Computed values

DFT-LDA run on Pt2Mo-type VNi2, (100) biaxial strain, ε = -1% finished: average Fermi velocity = 3.568 10⁵ m/s, ΔE vs. the undeformed cell = 3.233 meV/atom, average in-plane normal stress (+ tensile, − compressive) = -4.606 GPa
PW91 run on Au-In compound AuIn [Cmmm, no. 65], under 6 GPa (remark: doubtful) finished: average Fermi velocity = 13.27 10⁵ m/s
GGA-PBEsol run on V-Mo-Ru compound V2MoRu [Fm-3m, no. 225], under 1.5 GPa (remark: doubtful) finished: average Fermi velocity = 3.137 10⁵ m/s
MS2 run on Ni-Ag compound NiAg [R-3m, no. 166], +1% uniaxial deformation along [0001] finished: average Fermi velocity = 3.223 10⁵ m/s